Within r²SCAN ΔSCF, a Ga atom (with a share of the trapped electrons; neighbours O at 1.87, 1.90 and 1.92 Å; nearest metal In at 2.64 Å; 1.58 Å from the defect) at an O vacancy (charge 0; the missing O was bonded to 1 In and 2 Ga; nearest metals Ga at 1.6 Å, In at 1.7 Å, Ga at 2.5 Å, Zn at 3.0 Å and Ga at 3.5 Å) in amorphous InGaZnO4 of low density (5.53 g/cm³) (remark: not checked against measurements; a learned potential made the glass) is found to have a XPS chemical shift ΔEb of the Ga 2p level relative to its mean in the defect-free film of -0.49 eV.